First-principles data

1. ordered In<sub>1.5</sub>Ga<sub>1.5</sub>N<sub>2</sub>As (P3m1, No. 156): SCAN density of electronic states g(E) within roughly 0.4 eV on either side of the Fermi level 0.070 states/eV per atom
2. ordered W<sub>0.5</sub>Mo<sub>0.5</sub>N (Imm2, No. 44): LAK density of electronic states g(E) within roughly 0.4 eV on either side of the Fermi level 0.532 states/eV per atom
3. TaSi<sub>5</sub>C<sub>2</sub>Ge<sub>4</sub> (Pm, No. 6): optB88-vdW (remark: doubtful) density of electronic states g(E) within roughly 0.4 eV on either side of the Fermi level 0.265 states/eV per atom
4. manganese ditelluride (Pa-3, No. 205): DFT-PBEsol density of electronic states g(E) within roughly 0.4 eV on either side of the Fermi level 0.738 states/eV per atom, spin polarisation of the electronic states near the Fermi level -22.85 %, maximum atom-resolved spin moment 3.436 μ_B; vs measured: ordered moment 5 μB (pyrite, for Mn)